Calculated properties

crystal & space group & system & method & remark & net magnetic moment of the simulation cell (spin only) [μ_B] & highest spin magnetic moment among all atomic sites [μ_B] \\
\hline
CuMoO$_{4}$-III & - & Ru$_{\mathrm{Cu}}$ center, 1 in every 4 substituted & DFT-HSE06 & not the ground state & 3 & 0.701 \\
MgLa2GeO6 & R-3 & In substituting for Ge, 1 in 4 & TASK & - & 1 & 0.068 \\
monoclinic MgAu$_{2}$O$_{4}$ & C2/c, monoclinic & neutral V$_{\mathrm{Mg}}$ center, cell size N$_{atoms}$ = 28 & optPBE-vdW & - & 1.98 & 0.292 \\
monoclinic TiMnO$_{4}$ & P2/c, monoclinic & neutral Mn$_{\mathrm{Ti}}$ center, cell size N$_{atoms}$ = 24 & DFT (LDA) & not the ground state & 15 & 2.657 \\
triclinic Ca$_{3}$Mn$_{6}$S$_{2}$I$_{16}$ & P1, triclinic & far configuration & BEEF-vdW & - & 28 & 4.377 \\
tetragonal RbNiC$_{2}$N$_{2}$Cl & I4/mmm, tetragonal & neutral Cl$_{\mathrm{N}}$ center, cell size N$_{atoms}$ = 28 & DD-PBE0 & - & 4 & 1.666 \\
hexagonal Sr$_{4}$Zn$_{3}$SF$_{13}$ & P$\bar{6}$2m, hexagonal & middle dopant pair & vdW-DF-cx & - & 2 & 0.754 \\
trigonal RbInW$_{2}$O$_{8}$ & P$\bar{3}$m1, trigonal & P$_{\mathrm{O}}$ center (1-fold site), P doping level: 4.17% & DFT-PBEsol & - & 1 & 0.402 \\
monoclinic Ba$_{2}$HfTe$_{4}$ & P2$_{1}$/m, monoclinic & neutral V$_{\mathrm{Hf}}$ center, cell size N$_{atoms}$ = 28 & DFT (LDA) & doubtful: the moment doesn't fit the electron count, so bands are partly filled on this k-mesh & 0.867 & 0.180 \\
t-LaNbO$_{4}$ & - & Ga$_{\mathrm{Nb}}$ center, 1 in every 8 substituted & DFT-PBEsol & - & 2 & 0.271 \\
orthorhombic Ca$_{3}$MgO$_{4}$ & Pmmm, orthorhombic & F$_{\mathrm{O}}$ center (site 2 of 3), 1 in every 16 substituted & r2SCAN+D3(BJ) & doubtful & 0.348 & 0.021 \\
monoclinic WO3 & P21/c & Na substituting for W (site 2 of 2), 1 in 8 & DFT-PBEsol & doubtful: the cell isn't fully relaxed & 1 & 1.089 \\
tetragonal Zn$_{3}$S$_{2}$Se & P$\bar{4}$m2, tetragonal & Bi$_{\mathrm{Se}}$ center, 1 in every 8 substituted & DFT-PBEsol & doubtful & 0.333 & 0.077 \\
orthorhombic CuBSe$_{2}$ & Pna2$_{1}$, orthorhombic & Cl$_{\mathrm{Se}}$ center (site 1 of 2), 1 in every 16 substituted & DFT-r2SCAN & - & 1 & 0.151 \\
hexagonal FrYPo$_{2}$ & P6$_{3}$/mmc, hexagonal & I$_{\mathrm{Po}}$ center, I doping level: 6.25% & DFT-PBEsol & doubtful & 0.315 & 0.034 \\
tetragonal KHBr$_{2}$ & I4/mcm, tetragonal & S$_{\mathrm{Br}}$ center, 1 in every 16 substituted & r2SCAN+rVV10 & - & 1 & 0.169 \\